Computed values

PBE+U predicts that Eu3 Sb4 Zn3 in I-43d has a formation enthalpy of -0.6 eV per atom.
GGA-PBEsol gives Ba1 Ir1 O4 Pb1 in I4mm a formation enthalpy of -1.5 eV per atom.
SevenNet-l3i5 (machine-learned potential) gives Al1 Ge1 La1 in I4_1md a formation enthalpy of -0.7 eV per atom.
r²SCAN predicts that Ge1 N4 Sn2 in Pm (remark: doubtful: it includes the strain energy of another functional's geometry) has a formation enthalpy of 0.1 eV per atom.